Relaxed structures from a DFT study of these cases:
- bis(ethylcyclopentadienyl)ruthenium adsorbed on a full inhibitor layer of (dimethylamino)trimethylsilane (bound by SiMe3(NMe2) → SiC5H14N* + ½ H2; 1.9 per nm²) on bare Cu(110)
- the reaction Ru(EtCp)2 → C14H17Ru* + H* (by C-H scission; Ru(EtCp)2 = bis(ethylcyclopentadienyl)ruthenium) at a full inhibitor layer of (dimethylamino)trimethylsilane (bound by SiMe3(NMe2) → SiC5H14N* + ½ H2; 1.9 per nm²) on bare Cu(110)
- the reaction Ru(EtCp)2 → Ru(EtCp)* + EtCp* (Ru(EtCp)2 = bis(ethylcyclopentadienyl)ruthenium) at a full inhibitor layer of (dimethylamino)trimethylsilane (bound by SiMe3(NMe2) → SiC5H14N* + ½ H2; 1.9 per nm²) on bare Cu(110)
- bis(ethylcyclopentadienyl)ruthenium adsorbed on a full inhibitor layer of (dimethylamino)trimethylsilane (bound by SiMe3(NMe2) → SiC5H14N* + ½ H2; 1.9 per nm²), less one molecule per cell, on bare Cu(110)
- the reaction Ru(EtCp)2 → C14H17Ru* + H* (by C-H scission; Ru(EtCp)2 = bis(ethylcyclopentadienyl)ruthenium) at a full inhibitor layer of (dimethylamino)trimethylsilane (bound by SiMe3(NMe2) → SiC5H14N* + ½ H2; 1.9 per nm²), less one molecule per cell, on bare Cu(110)

They can include metastable forms and reference structures, such as a clean host or a free molecule. Learned potentials proposed many of the starting structures, and made any amorphous part.

A slab (C24Cu72H46N2RuSi2), relaxed in r2SCAN+rVV10 with the first 24 atoms held:
147
Lattice="10.07 0 0 0 10.6809 0 0 0 30" pbc="T T F"
Cu 1.259 1.78 6
Cu 3.776 1.78 6
Cu 6.294 1.78 6
Cu 8.811 1.78 6
Cu 1.259 5.34 6
Cu 3.776 5.34 6
Cu 6.294 5.34 6
Cu 8.811 5.34 6
Cu 1.259 8.901 6
Cu 3.776 8.901 6
Cu 6.294 8.901 6
Cu 8.811 8.901 6
Cu 0 0 7.259
Cu 2.518 0 7.259
Cu 5.035 0 7.259
Cu 7.552 0 7.259
Cu 0 3.56 7.259
Cu 2.518 3.56 7.259
Cu 5.035 3.56 7.259
Cu 7.552 3.56 7.259
Cu 0 7.121 7.259
Cu 2.518 7.121 7.259
Cu 5.035 7.121 7.259
Cu 7.552 7.121 7.259
Cu 1.257 1.793 8.499
Cu 3.774 1.789 8.497
Cu 6.295 1.786 8.494
Cu 8.815 1.785 8.497
Cu 1.261 5.322 8.495
Cu 3.77 5.325 8.499
Cu 6.299 5.337 8.502
Cu 8.81 5.335 8.496
Cu 1.26 8.903 8.493
Cu 3.776 8.902 8.502
Cu 6.296 8.899 8.484
Cu 8.807 8.902 8.486
Cu 2.518 0.016 9.742
Cu 5.037 0.014 9.744
Cu 5.038 3.558 9.748
Cu 0.006 7.108 9.728
Cu 2.519 7.107 9.739
Cu 5.035 7.107 9.727
Cu 0.006 0.007 9.769
Cu 7.547 0.004 9.765
Cu 2.512 3.545 9.824
Cu 7.558 3.561 9.769
Cu 10.068 3.565 9.802
Cu 7.544 7.113 9.801
Cu 8.815 1.77 11.015
Cu 1.264 5.311 11.041
Cu 3.778 5.316 11.042
Cu 8.807 5.363 11.05
Cu 1.265 8.917 11.021
Cu 3.771 8.913 11.022
Cu 6.283 8.915 10.995
Cu 8.816 8.881 10.968
Cu 1.238 1.777 11.065
Cu 3.772 1.79 11.051
Cu 6.322 1.755 11.06
Cu 6.316 5.351 11.072
Cu 0.044 7.135 12.114
Cu 5.009 7.126 12.12
Cu 5.024 0.01 12.161
Cu 5.09 3.549 12.155
Cu 7.577 3.552 12.208
Cu 2.527 7.142 12.156
Cu 7.602 10.627 12.247
Cu 10.022 10.627 12.243
Cu 2.501 10.674 12.165
Cu 2.527 3.54 12.321
Cu 10.021 3.557 12.287
Cu 7.546 7.209 12.285
H 5.093 9.117 13.987
C 8.59 10.303 13.991
H 3.202 5.789 14.141
H 9.605 9.875 14.118
H 1.593 0.713 14.164
C 9.601 3.312 14.206
H 8.938 2.448 14.327
H 1.448 5.62 14.307
H 9.228 6.043 14.286
N 2.52 3.799 14.39
N 7.679 7.474 14.365
H 9.791 7.723 14.396
H 5.59 0.063 14.479
H 8.597 0.573 14.538
H 4.623 3.925 14.497
H 6.873 5.529 14.536
H 3.975 2.284 14.663
H 9.088 4.161 14.668
C 2.408 5.243 14.67
H 5.686 6.828 14.66
C 9.031 7.014 14.746
C 5.636 9.679 14.757
C 3.809 3.327 14.932
C 6.7 6.532 14.941
Si 7.434 9.19 14.904
Si 1.089 2.947 15.12
C 1.518 1.133 15.181
H 2.957 8.944 15.16
H 0.723 0.589 15.698
H 2.451 0.916 15.704
H 2.5 5.453 15.74
H 5.102 9.569 15.705
H 9.137 6.912 15.836
H 3.859 3.439 16.026
H 6.781 6.487 16.038
C 2.724 8.403 16.066
H 0.608 8.99 16.431
H 4.622 7.312 16.554
C 1.468 8.416 16.74
C 3.598 7.543 16.8
C 7.738 9.216 16.766
C 0.963 3.584 16.894
H 0.601 4.616 16.916
H 8.743 8.927 17.073
H 7.567 10.237 17.124
H 4.612 0.82 17.342
H 7.026 8.571 17.291
H 0.235 2.974 17.437
H 1.906 3.552 17.448
C 2.87 7.016 17.911
C 1.54 7.552 17.882
H 2.049 1.258 18.049
Ru 2.995 9.18 18.094
C 4.101 0.378 18.186
H 9.779 6.557 18.29
C 2.744 0.614 18.564
H 3.257 6.328 18.648
H 9.962 10.445 18.745
C 0.417 7.215 18.814
H 9.927 8.125 19.048
H 5.675 9.761 19.112
C 4.664 10.138 19.122
H 0.069 1.377 19.436
C 10.042 0.318 19.684
C 2.454 10.523 19.735
H 1.312 5.558 19.89
C 0.869 6.534 20.098
C 3.649 9.807 20.071
H 9.111 0.193 20.238
C 1.166 10.513 20.497
H 1.618 7.139 20.614
H 0.027 6.378 20.774
H 3.759 9.13 20.907
H 0.981 9.5 20.868
H 1.276 0.462 21.388

A slab (C24Cu72H46N2RuSi2), relaxed in r2SCAN+rVV10 with the first 24 atoms held:
147
Lattice="10.07 0 0 0 10.6809 0 0 0 30" pbc="T T F"
Cu 1.259 1.78 6
Cu 3.776 1.78 6
Cu 6.294 1.78 6
Cu 8.811 1.78 6
Cu 1.259 5.34 6
Cu 3.776 5.34 6
Cu 6.294 5.34 6
Cu 8.811 5.34 6
Cu 1.259 8.901 6
Cu 3.776 8.901 6
Cu 6.294 8.901 6
Cu 8.811 8.901 6
Cu 0 0 7.259
Cu 2.518 0 7.259
Cu 5.035 0 7.259
Cu 7.552 0 7.259
Cu 0 3.56 7.259
Cu 2.518 3.56 7.259
Cu 5.035 3.56 7.259
Cu 7.552 3.56 7.259
Cu 0 7.121 7.259
Cu 2.518 7.121 7.259
Cu 5.035 7.121 7.259
Cu 7.552 7.121 7.259
Cu 1.261 1.8 8.502
Cu 3.772 1.798 8.496
Cu 6.299 1.794 8.488
Cu 8.807 1.794 8.499
Cu 1.261 5.315 8.492
Cu 3.777 5.314 8.522
Cu 6.296 5.325 8.529
Cu 8.807 5.327 8.501
Cu 1.267 8.898 8.496
Cu 3.774 8.905 8.493
Cu 6.297 8.9 8.476
Cu 8.804 8.9 8.48
Cu 2.52 0.026 9.746
Cu 5.027 0.025 9.733
Cu 0.001 7.095 9.715
Cu 2.529 7.087 9.74
Cu 5.036 7.117 9.709
Cu 0.008 0.018 9.751
Cu 7.544 0.002 9.754
Cu 5.045 3.544 9.783
Cu 2.517 3.554 9.839
Cu 7.552 3.565 9.828
Cu 10.061 3.562 9.801
Cu 7.543 7.095 9.809
Cu 8.817 8.887 10.934
Cu 6.311 1.737 11.016
Cu 8.804 1.771 11.002
Cu 1.248 5.311 11.026
Cu 1.256 8.927 11.003
Cu 3.761 8.906 11.005
Cu 6.271 8.91 10.978
Cu 1.255 1.781 11.055
Cu 3.78 1.826 11.079
Cu 3.79 5.289 11.092
Cu 6.331 5.35 11.112
Cu 8.789 5.315 11.096
Cu 0.01 7.145 12.082
Cu 4.988 7.143 12.12
Cu 2.487 7.161 12.141
Cu 5.026 10.661 12.134
Cu 7.599 10.599 12.238
Cu 10.012 10.641 12.214
Cu 2.506 10.672 12.165
Cu 5.165 3.527 12.309
Cu 10.028 3.492 12.286
Cu 7.552 7.261 12.276
Cu 7.544 3.471 12.395
Cu 2.518 3.593 12.364
H 5.003 5.368 12.381
C 8.687 10.272 13.933
H 7.093 1.882 13.968
H 5.439 2.287 14.024
C 6.437 2.762 14.035
H 0.838 5.525 13.988
H 5.166 9.467 14.048
H 9.625 9.681 14.007
H 1.486 0.533 14.211
H 3.08 1.297 14.199
C 9.78 3.138 14.219
H 2.447 6.243 14.181
H 8.812 5.866 14.311
N 7.536 7.537 14.345
H 9.089 2.313 14.386
N 2.371 4.151 14.421
H 6.398 5.778 14.388
H 8.852 0.493 14.536
H 4.325 4.875 14.535
H 5.444 7.258 14.549
H 9.644 7.421 14.514
C 1.756 5.473 14.567
H 9.334 4.02 14.687
C 2.154 1.199 14.78
C 6.38 6.77 14.837
C 8.756 6.843 14.795
H 5.696 0.225 14.947
Si 7.505 9.251 14.924
C 5.723 9.814 14.93
Si 1.306 2.852 15.061
H 4.112 3.214 15.107
C 3.666 4.203 15.089
C 6.643 3.463 15.387
H 7.61 3.966 15.419
H 5.91 4.25 15.518
H 1.554 5.712 15.622
H 2.396 0.693 15.719
H 5.19 9.461 15.82
H 6.405 6.662 15.932
H 8.764 6.697 15.885
H 3.583 4.563 16.125
H 4.473 1.761 16.636
C 6.574 2.567 16.594
C 8.069 9.197 16.712
H 9.124 8.929 16.81
C 1.262 3.064 16.935
C 5.453 1.817 17.086
H 7.936 10.189 17.149
H 0.768 3.985 17.259
H 7.48 8.499 17.313
H 0.719 2.224 17.377
H 8.645 2.757 17.394
H 2.27 3.046 17.362
C 7.661 2.324 17.493
H 5.266 5.954 17.766
H 7.982 6.158 18.059
C 5.853 1.117 18.267
C 7.221 1.44 18.527
Ru 6.039 3.255 18.614
C 5.404 5.341 18.646
H 5.232 0.459 18.857
H 3.375 4.437 18.957
C 7.898 5.947 19.13
H 7.817 1.067 19.346
C 4.402 4.54 19.275
C 6.625 5.208 19.384
H 8.748 5.308 19.389
H 8.89 7.798 19.705
H 7.127 7.902 19.686
C 7.971 7.252 19.926
C 4.995 3.912 20.413
C 6.36 4.326 20.481
H 7.94 7.051 20.999
H 4.498 3.242 21.097
H 7.078 4.024 21.229

A slab (C24Cu72H46N2RuSi2), relaxed in r2SCAN+rVV10 with the first 24 atoms held:
147
Lattice="10.07 0 0 0 10.6809 0 0 0 30" pbc="T T F"
Cu 1.259 1.78 6
Cu 3.776 1.78 6
Cu 6.294 1.78 6
Cu 8.811 1.78 6
Cu 1.259 5.34 6
Cu 3.776 5.34 6
Cu 6.294 5.34 6
Cu 8.811 5.34 6
Cu 1.259 8.901 6
Cu 3.776 8.901 6
Cu 6.294 8.901 6
Cu 8.811 8.901 6
Cu 0 0 7.259
Cu 2.518 0 7.259
Cu 5.035 0 7.259
Cu 7.552 0 7.259
Cu 0 3.56 7.259
Cu 2.518 3.56 7.259
Cu 5.035 3.56 7.259
Cu 7.552 3.56 7.259
Cu 0 7.121 7.259
Cu 2.518 7.121 7.259
Cu 5.035 7.121 7.259
Cu 7.552 7.121 7.259
Cu 1.258 1.799 8.495
Cu 3.775 1.801 8.497
Cu 6.296 1.797 8.489
Cu 8.811 1.794 8.496
Cu 1.259 5.319 8.485
Cu 3.773 5.32 8.5
Cu 6.298 5.33 8.504
Cu 8.808 5.331 8.497
Cu 1.26 8.903 8.483
Cu 3.777 8.896 8.496
Cu 6.295 8.895 8.476
Cu 8.807 8.901 8.479
Cu 2.516 0.029 9.744
Cu 5.031 0.023 9.732
Cu 0.002 7.098 9.716
Cu 2.517 7.097 9.743
Cu 5.034 7.099 9.745
Cu 0.006 0.018 9.755
Cu 7.548 0 9.753
Cu 2.509 3.554 9.829
Cu 5.047 3.561 9.796
Cu 7.556 3.569 9.815
Cu 10.063 3.568 9.797
Cu 7.546 7.097 9.802
Cu 8.815 8.876 10.939
Cu 6.32 1.74 11.002
Cu 1.246 1.79 11.048
Cu 8.797 1.779 11.006
Cu 1.255 5.326 11.024
Cu 3.798 5.286 11.044
Cu 1.262 8.914 10.998
Cu 3.761 8.93 10.981
Cu 6.275 8.901 10.972
Cu 3.775 1.829 11.065
Cu 8.786 5.322 11.082
Cu 6.306 5.364 11.086
Cu 0.027 7.137 12.082
Cu 5.035 10.673 12.124
Cu 2.502 0.005 12.154
Cu 4.96 7.147 12.171
Cu 2.543 7.153 12.185
Cu 7.598 10.595 12.232
Cu 10.008 10.636 12.205
Cu 5.144 3.525 12.287
Cu 10.02 3.507 12.277
Cu 2.53 3.629 12.347
Cu 7.531 7.23 12.27
Cu 7.513 3.533 12.374
H 3.758 7.366 13.273
H 7.084 1.912 13.921
C 8.689 10.254 13.926
H 3.013 1.242 14.017
H 5.424 2.303 13.982
C 6.42 2.785 14.009
H 0.769 5.44 14.002
H 5.171 9.4 14.007
H 9.622 9.654 13.993
H 1.458 0.411 14.238
C 9.756 3.071 14.191
H 9.059 2.247 14.325
H 8.846 5.858 14.317
H 2.333 6.196 14.328
N 7.559 7.517 14.346
N 2.327 4.091 14.414
H 6.426 5.754 14.391
H 9.677 7.424 14.437
H 8.861 0.465 14.541
H 4.265 4.865 14.523
C 1.659 5.384 14.621
C 2.158 1.123 14.699
H 9.315 3.94 14.691
H 5.486 7.219 14.681
H 5.689 0.202 14.849
C 8.802 6.851 14.769
C 6.437 6.727 14.883
Si 7.502 9.234 14.911
C 5.717 9.79 14.878
Si 1.286 2.759 15.02
H 4.096 3.186 15.068
C 3.628 4.165 15.071
C 6.617 3.459 15.374
H 7.584 3.961 15.419
H 5.884 4.245 15.509
H 2.527 0.661 15.619
H 1.391 5.531 15.679
H 5.174 9.474 15.774
H 8.854 6.74 15.863
H 6.546 6.569 15.967
H 3.545 4.502 16.114
H 4.451 1.713 16.561
C 6.539 2.551 16.573
C 8.045 9.208 16.705
H 9.104 8.961 16.817
C 1.24 2.901 16.9
C 5.417 1.782 17.037
H 7.89 10.201 17.13
H 0.681 2.052 17.304
H 2.246 2.852 17.328
H 0.758 3.815 17.259
H 7.462 8.504 17.307
H 8.584 2.783 17.435
C 7.605 2.331 17.505
H 5.178 5.913 17.681
H 7.891 6.13 18.09
C 5.795 1.094 18.234
C 7.15 1.443 18.531
Ru 5.937 3.232 18.572
C 5.283 5.306 18.57
H 5.168 0.431 18.81
H 3.253 4.377 18.795
C 4.263 4.494 19.158
C 7.749 5.941 19.16
H 7.729 1.086 19.37
C 6.474 5.187 19.36
H 8.592 5.322 19.481
H 6.914 7.893 19.624
H 8.674 7.822 19.749
C 7.753 7.264 19.928
C 4.814 3.873 20.322
C 6.171 4.303 20.447
H 4.297 3.194 20.983
H 7.662 7.086 21.001
H 6.864 4.005 21.221

A slab (C10Cu72H28N2Si2), relaxed in r2SCAN+rVV10 with the first 24 atoms held:
114
Lattice="10.07 0 0 0 10.6809 0 0 0 25" pbc="T T F"
Cu 1.259 1.78 6
Cu 3.776 1.78 6
Cu 6.294 1.78 6
Cu 8.811 1.78 6
Cu 1.259 5.34 6
Cu 3.776 5.34 6
Cu 6.294 5.34 6
Cu 8.811 5.34 6
Cu 1.259 8.901 6
Cu 3.776 8.901 6
Cu 6.294 8.901 6
Cu 8.811 8.901 6
Cu 0 0 7.259
Cu 2.518 0 7.259
Cu 5.035 0 7.259
Cu 7.552 0 7.259
Cu 0 3.56 7.259
Cu 2.518 3.56 7.259
Cu 5.035 3.56 7.259
Cu 7.552 3.56 7.259
Cu 0 7.121 7.259
Cu 2.518 7.121 7.259
Cu 5.035 7.121 7.259
Cu 7.552 7.121 7.259
Cu 1.257 1.795 8.5
Cu 3.774 1.789 8.497
Cu 6.295 1.786 8.493
Cu 8.815 1.785 8.497
Cu 1.26 5.322 8.497
Cu 3.771 5.326 8.499
Cu 6.299 5.339 8.502
Cu 8.811 5.336 8.497
Cu 1.26 8.903 8.492
Cu 3.776 8.901 8.503
Cu 6.296 8.897 8.487
Cu 8.807 8.902 8.487
Cu 2.517 0.016 9.742
Cu 5.038 0.012 9.74
Cu 5.038 3.56 9.746
Cu 0.005 7.107 9.73
Cu 2.518 7.107 9.737
Cu 5.035 7.108 9.729
Cu 0.005 0.008 9.769
Cu 7.545 0.003 9.764
Cu 2.512 3.546 9.826
Cu 7.558 3.563 9.765
Cu 10.067 3.565 9.807
Cu 7.545 7.113 9.806
Cu 3.771 1.791 11.049
Cu 8.812 1.771 11.015
Cu 1.267 5.307 11.049
Cu 3.781 5.319 11.042
Cu 1.263 8.92 11.019
Cu 3.772 8.912 11.024
Cu 6.282 8.91 11.003
Cu 8.811 8.881 10.972
Cu 1.24 1.777 11.068
Cu 6.317 1.755 11.054
Cu 6.319 5.357 11.073
Cu 8.813 5.358 11.053
Cu 0.049 7.135 12.113
Cu 2.529 7.142 12.149
Cu 5.014 7.128 12.128
Cu 5.021 0.009 12.154
Cu 5.095 3.551 12.151
Cu 7.577 3.552 12.194
Cu 10.008 10.632 12.238
Cu 2.501 10.672 12.165
Cu 2.541 3.544 12.329
Cu 10.034 3.547 12.305
Cu 7.555 7.204 12.299
Cu 7.575 10.631 12.251
C 8.569 10.314 13.971
H 5.169 9.168 14.075
H 9.602 9.919 14.086
H 1.817 0.664 14.183
C 9.721 3.289 14.242
H 3.304 5.756 14.164
H 9.321 6.039 14.22
H 9.038 2.441 14.372
N 2.624 3.768 14.412
H 1.561 5.594 14.409
N 7.75 7.444 14.383
H 9.856 7.726 14.399
H 8.559 0.581 14.524
H 4.732 3.881 14.454
H 4.077 2.239 14.584
H 6.957 5.496 14.579
H 9.23 4.149 14.708
C 2.534 5.208 14.722
H 5.764 6.79 14.717
C 9.113 6.987 14.725
C 3.926 3.273 14.894
C 6.783 6.499 14.981
Si 7.519 9.15 14.954
C 5.691 9.535 14.968
H 5.559 10.622 14.998
Si 1.206 2.894 15.143
C 1.651 1.081 15.189
H 0.828 0.518 15.638
H 2.548 0.892 15.783
H 2.674 5.397 15.794
H 9.232 6.837 15.808
H 5.191 9.116 15.847
H 4.015 3.346 15.988
H 6.877 6.462 16.076
C 8.076 9.191 16.753
C 1.108 3.458 16.938
H 9.158 9.084 16.858
H 0.778 4.495 17.027
H 7.806 10.163 17.177
H 7.596 8.426 17.369
H 0.369 2.839 17.455
H 2.053 3.354 17.478

A slab (C24Cu72H46N2RuSi2), relaxed in r2SCAN+rVV10 with the first 24 atoms held:
147
Lattice="10.07 0 0 0 10.6809 0 0 0 30" pbc="T T F"
Cu 1.259 1.78 6
Cu 3.776 1.78 6
Cu 6.294 1.78 6
Cu 8.811 1.78 6
Cu 1.259 5.34 6
Cu 3.776 5.34 6
Cu 6.294 5.34 6
Cu 8.811 5.34 6
Cu 1.259 8.901 6
Cu 3.776 8.901 6
Cu 6.294 8.901 6
Cu 8.811 8.901 6
Cu 0 0 7.259
Cu 2.518 0 7.259
Cu 5.035 0 7.259
Cu 7.552 0 7.259
Cu 0 3.56 7.259
Cu 2.518 3.56 7.259
Cu 5.035 3.56 7.259
Cu 7.552 3.56 7.259
Cu 0 7.121 7.259
Cu 2.518 7.121 7.259
Cu 5.035 7.121 7.259
Cu 7.552 7.121 7.259
Cu 1.26 1.789 8.498
Cu 3.773 1.785 8.499
Cu 6.294 1.781 8.496
Cu 8.813 1.778 8.498
Cu 1.26 5.326 8.496
Cu 3.771 5.332 8.495
Cu 6.296 5.335 8.499
Cu 8.815 5.334 8.497
Cu 1.261 8.906 8.496
Cu 3.778 8.907 8.506
Cu 6.29 8.906 8.493
Cu 8.81 8.909 8.497
Cu 5.031 3.555 9.747
Cu 0.006 7.118 9.736
Cu 2.519 7.12 9.74
Cu 5.034 7.117 9.739
Cu 7.546 7.12 9.74
Cu 0.007 0.005 9.772
Cu 2.518 0.011 9.75
Cu 5.037 0.013 9.771
Cu 7.542 0.001 9.777
Cu 0.003 3.558 9.794
Cu 2.514 3.552 9.823
Cu 7.558 3.558 9.763
Cu 8.811 1.784 11.009
Cu 1.256 5.33 11.024
Cu 3.778 5.335 11.027
Cu 6.304 5.336 11.045
Cu 8.816 5.347 11.03
Cu 1.253 8.913 11.039
Cu 3.78 8.904 11.043
Cu 6.298 8.917 11.036
Cu 8.806 8.886 11.004
Cu 1.248 1.789 11.06
Cu 3.767 1.796 11.062
Cu 6.312 1.77 11.056
Cu 5.023 0.005 12.195
Cu 5.077 3.562 12.16
Cu 7.572 3.57 12.213
Cu 0.002 7.132 12.152
Cu 2.514 7.142 12.158
Cu 5.043 7.122 12.157
Cu 7.556 7.12 12.161
Cu 2.499 10.672 12.166
Cu 10.036 10.658 12.237
Cu 2.514 3.58 12.319
Cu 10.026 3.558 12.283
Cu 7.606 10.667 12.265
C 8.699 0.083 13.963
H 3.078 5.99 13.983
H 9.123 1.079 14.126
H 5.43 9.697 14.136
H 5.558 0.815 14.185
H 1.723 0.898 14.223
C 9.651 3.643 14.221
H 9.498 10.029 14.179
H 1.336 5.748 14.269
N 2.503 3.986 14.36
H 4.61 4.151 14.416
H 5.51 6.512 14.356
H 8.802 3.032 14.544
H 9.396 4.68 14.475
H 7.135 7.913 14.525
C 2.337 5.436 14.578
H 8.899 8.105 14.602
H 3.976 2.512 14.713
C 5.672 10.563 14.766
C 3.811 3.573 14.902
Si 1.102 3.148 15.144
H 3.84 8.458 15.127
C 1.545 1.334 15.216
C 7.991 7.942 15.202
Si 7.45 10.553 15.342
C 5.226 6.752 15.381
H 7.205 4.889 15.567
H 2.508 5.709 15.626
H 4.956 10.583 15.591
H 0.744 0.761 15.686
H 8.072 6.971 15.69
H 2.447 1.189 15.818
H 7.41 2.234 15.805
C 4.385 7.792 15.784
H 3.885 3.775 15.979
N 7.826 9.008 16.212
H 9.952 9.228 16.199
C 7.578 1.368 16.453
H 6.05 4.003 16.524
C 6.651 4.923 16.514
C 5.739 6.105 16.516
H 8.557 1.506 16.918
C 1.072 3.732 16.935
C 9.128 9.083 16.912
H 0.693 4.75 17.035
H 6.807 1.389 17.223
C 4.33 7.805 17.201
H 2.06 3.688 17.403
H 9.305 8.145 17.443
H 0.412 3.082 17.517
H 8.277 4.006 17.617
H 9.14 9.896 17.632
C 7.612 4.867 17.694
C 5.186 6.742 17.663
H 8.22 5.775 17.751
H 3.542 8.279 17.772
Ru 6.246 8.708 18.048
H 7.066 4.784 18.636
H 5.14 6.277 18.637
H 5.168 0.582 18.839
H 7.86 0.385 18.857
C 7.172 10.311 19.197
C 5.744 10.417 19.189
C 7.517 9.048 19.76
C 5.213 9.236 19.816
H 8.517 8.666 19.909
H 4.168 9.027 19.994
C 6.308 8.382 20.162
H 6.721 6.3 20.326
H 4.179 6.559 20.502
C 6.252 7.09 20.92
C 4.852 6.673 21.353
H 6.882 7.202 21.81
H 4.881 5.721 21.884
H 4.416 7.417 22.022

A slab (C19Cu72H32NRuSi), relaxed in r2SCAN+rVV10 with the first 24 atoms held:
126
Lattice="10.07 0 0 0 10.6809 0 0 0 25" pbc="T T F"
Cu 1.259 1.78 6
Cu 3.776 1.78 6
Cu 6.294 1.78 6
Cu 8.811 1.78 6
Cu 1.259 5.34 6
Cu 3.776 5.34 6
Cu 6.294 5.34 6
Cu 8.811 5.34 6
Cu 1.259 8.901 6
Cu 3.776 8.901 6
Cu 6.294 8.901 6
Cu 8.811 8.901 6
Cu 0 0 7.259
Cu 2.518 0 7.259
Cu 5.035 0 7.259
Cu 7.552 0 7.259
Cu 0 3.56 7.259
Cu 2.518 3.56 7.259
Cu 5.035 3.56 7.259
Cu 7.552 3.56 7.259
Cu 0 7.121 7.259
Cu 2.518 7.121 7.259
Cu 5.035 7.121 7.259
Cu 7.552 7.121 7.259
Cu 1.259 1.783 8.501
Cu 3.778 1.785 8.498
Cu 6.293 1.785 8.5
Cu 8.81 1.78 8.504
Cu 1.26 5.335 8.499
Cu 3.775 5.331 8.498
Cu 6.297 5.34 8.509
Cu 8.806 5.341 8.504
Cu 1.259 8.904 8.496
Cu 3.776 8.903 8.503
Cu 6.298 8.898 8.491
Cu 8.805 8.903 8.492
Cu 2.515 0.009 9.747
Cu 5.04 0.006 9.745
Cu 0.001 7.115 9.733
Cu 2.517 7.119 9.742
Cu 5.035 7.118 9.735
Cu 0 0.005 9.772
Cu 7.549 0.004 9.776
Cu 2.518 3.549 9.782
Cu 0 3.561 9.75
Cu 5.04 3.559 9.781
Cu 7.55 3.561 9.757
Cu 7.545 7.117 9.815
Cu 3.771 1.772 11.038
Cu 8.809 1.771 11.042
Cu 1.271 5.329 11.042
Cu 3.78 5.334 11.035
Cu 1.267 8.923 11.033
Cu 3.771 8.921 11.035
Cu 6.291 8.917 11.018
Cu 8.82 8.882 10.989
Cu 1.239 1.759 11.073
Cu 6.311 1.751 11.069
Cu 6.3 5.358 11.081
Cu 8.801 5.365 11.062
Cu 0.057 7.127 12.125
Cu 5.015 7.152 12.139
Cu 2.509 -0.001 12.193
Cu 5.03 0.004 12.173
Cu 2.501 3.532 12.232
Cu 5.048 3.523 12.217
Cu 7.558 3.56 12.176
Cu 10.044 3.567 12.162
Cu 2.536 7.142 12.172
Cu 7.555 7.199 12.315
Cu 7.596 10.624 12.278
Cu 10.033 10.645 12.262
H 4.641 5.035 14.023
C 8.663 10.313 13.979
H 9.712 9.951 14.099
H 5.256 9.154 14.228
H 1.98 4.723 14.266
H 9.254 5.877 14.296
H 9.927 7.526 14.323
C 4.153 4.13 14.361
N 7.804 7.414 14.401
H 8.624 0.589 14.519
H 0.926 1.398 14.488
C 2.718 3.956 14.473
H 9.893 3.583 14.552
H 6.911 5.516 14.619
C 9.138 6.875 14.73
H 5.794 6.877 14.814
H 5.84 2.764 14.945
C 4.777 2.953 14.906
C 6.805 6.525 15.029
Si 7.652 9.13 14.979
H 5.747 10.655 15.006
C 2.47 2.686 15.107
C 5.839 9.566 15.06
H 2.586 6.9 15.191
C 1.139 2.054 15.347
C 3.74 2.075 15.344
C 0.003 3.053 15.499
H 3.879 1.094 15.773
H 9.138 2.553 15.762
H 9.285 6.804 15.816
H 1.674 8.279 15.815
H 5.384 9.235 15.999
H 6.944 6.471 16.119
C 2.406 7.513 16.08
H 1.206 1.405 16.226
H 0.231 3.798 16.266
H 3.339 8.028 16.317
Ru 3.628 3.948 16.47
H 9.367 9.021 16.815
C 8.283 9.139 16.756
H 0.968 6.191 17.004
H 4.888 6.478 17.237
H 8.039 10.106 17.207
C 1.921 6.667 17.253
H 7.822 8.368 17.382
C 4.308 5.662 17.64
C 2.879 5.602 17.687
H 1.717 7.323 18.11
C 4.835 4.464 18.213
H 5.88 4.218 18.323
C 2.531 4.355 18.304
H 1.526 4.012 18.499
C 3.734 3.655 18.627
H 3.8 2.689 19.104
